| compound | system | method | remark | thermochemical threshold energy at 0 K [eV] |
|---|---|---|---|---|
| the gas-phase ion-pair formation e⁻ + SiCl2(OH) → SiCl(OH)⁺ + Cl⁻ + e⁻ | - | r²SCAN-D4//ωB97X-D3(BJ) | not checked against measurements | 8.58 |
| gas-phase dissociative ionization e⁻ + GaMe(NMe2)2 → Ga(NMe2)2⁺ + CH3 + 2 e⁻ | - | PBE0-D3(BJ)//ωB97X-D3(BJ) | not checked against measurements | 9.41 |
| the gas-phase dissociative electron attachment e⁻ + GaMe2(OCH2CF3) → GaMe2⁻ + OCH2CF3 | - | r²SCAN-D4//ωB97X-D3(BJ) | not checked against measurements | 3.22 |
| reaction WO3(g) + e⁻ → WO2⁺(g) + O(g) + 2e⁻ | - | CCSD(T)//ωB97X-D3(BJ) | not checked against measurements | 14.80 |
| gas-phase dissociative electron attachment e⁻ + MoOCl(OtBu) → MoOCl⁻ + OtBu | - | ωB97M-V//ωB97X-D3(BJ) | not checked against measurements; a ground state's spin is unsure | 2.71 |
| the gas-phase dissociative electron attachment e⁻ + Si(OH)2(OEt)2 → Si(OH)2(OEt) + OEt⁻ | - | PBE0-D3(BJ)//ωB97X-D3(BJ) | not checked against measurements | 3.52 |
| reaction AlF(NH2)(g) + e⁻ → AlF(g) + NH2⁺(g) + 2e⁻ | - | PBE0-D3(BJ)//ωB97X-D3(BJ) | not checked against measurements | 13.49 |
| gas-phase dissociative ionization e⁻ + Rh(NH2)(chd) → Rh(chd)⁺ + NH2 + 2 e⁻ | chd: 1,3-cyclohexadiene | PBE0-D3(BJ)//ωB97X-D3(BJ) | not checked against measurements | 9.27 |
| reaction CHFBr(g) + e⁻ → CFBr⁺(g) + H(g) + 2e⁻ | - | B2GP-PLYP-D3(BJ)//ωB97X-D3(BJ) | not checked against measurements | 13.00 |
| gas-phase dissociative ionization e⁻ + Rh(MeCp) → Rh⁺ + MeCp + 2 e⁻ | - | ωB97M-V//ωB97X-D3(BJ) | not checked against measurements; unsure, as CCSD(T) disagrees; an atom's spin-orbit lowering may be too small | 10.30 |
| gas-phase dissociative ionization e⁻ + Mn(MeCp) → Mn + MeCp⁺ + 2 e⁻ | - | CCSD(T)//ωB97X-D3(BJ) | not checked against measurements; a ground state's spin is unsure | 10.55 |
| the gas-phase ion-pair formation e⁻ + SiEt3 → SiEt2⁻ + C2H5⁺ + e⁻ | - | CCSD(T)//ωB97X-D3(BJ) | not checked against measurements | 10.03 |